Hf4NbC4N (Cm) was studied in r2SCAN meta-GGA, where its theoretical band gap equals 0.00 eV. monoclinic Sr₂BiRuO₆ (C2/m, #12) was studied in HSE06 hybrid DFT, where its theoretical band gap equals 1.28 eV. vaterite CaCO₃ (C2/c, #15) was studied in HSE06 hybrid DFT, where its theoretical band gap equals 7.07 eV. tetragonal Zr₃Te₂ (I4/mmm, #139) was studied in r2SCAN+rVV10, where its theoretical band gap equals 0.00 eV.